Calculated properties

PET-MAD-S 1.6 (machine-learned potential) predicts that a (11$\bar{2}$0)-oriented gamma-MoC surface (5.8 Å thin film) has a specific surface energy of 3.44 J/m². DFT-LDA gives InGaSe$_{2}$ [Pm] a computed energy gap of 0.29 eV. DFT-LDA predicts that V substituting for Ti in C14 Laves phase TiFe2 [P63/mmc] (25% V) has a DOS near E$_{F}$ (about ±0.4 eV) of 1.342 states/eV per atom, a spin polarisation near the Fermi level of -3.60 %, a net spin magnetization integrated over the cell of 2.324 μB and a maximum atom-resolved spin moment of 0.523 μB. When SrHfO3 (Pnma) is measured, the formation enthalpy is -426.26 kcal/mol, or -3.6969 eV/atom (298 K). rSCAN gives tetragonal perovskite SrHfO$_{3}$ a formation energy per atom of -3.76 eV/atom.